Computed values

r2SCAN on HSE06 geometries run on β-silicon nitride (P6_3/m), Al–C complex (Al_Si–C_Si), charge 0, spin 1/2, about C1 symmetry, nucleus: Si with 4 N at 1.71 to 1.75 Å, 3.32 Å from the atom with the most spin (remark: the isotropic part lacks core polarization) finished: isotropic ²⁹Si hyperfine coupling a = 6.87 MHz, axial ²⁹Si hyperfine coupling b (A∥ = a + 2b) = -0.66 MHz
HISS run on V_O + H near the interface of a-HfO2 on a-In3GaZn2O8, within non-crystalline In3GaZn2O8, 0.5 Å from interface no. 1 (remark: one site in one model; a lower structure may be missing; the passivant doesn't stay bonded at the defect; not checked against measurements) finished: binding energy (positive if bound) relative to a free H atom (charge +2 before and after) = 2.37 eV, binding energy (positive if bound) relative to a free H atom (Fermi level at the VBM of amorphous In3GaZn2O8) = 5.24 eV, binding energy (positive if bound) relative to a free H atom (Fermi level at mid-gap of amorphous In3GaZn2O8) = 3.65 eV
B2GP-PLYP-D3(BJ)//ωB97X-D3(BJ) run on gas-phase dissociative ionization e⁻ + C5Me5H → C10H15⁺ (SMILES [CH2]C1=C(C)C(C)C(C)=C1C) + H + 2 e⁻, parent molecule: pentamethylcyclopentadiene (remark: this method's mean absolute error is over its lab check's limit) finished: thermochemical threshold energy at 0 K = 10.18 eV
B2GP-PLYP-D3(BJ)//ωB97X-D3(BJ) run on the gas-phase dissociative electron attachment e⁻ + GeH3Et → GeH3 + C2H5⁻ (remark: not checked against measurements) finished: thermochemical threshold energy at 0 K = 3.49 eV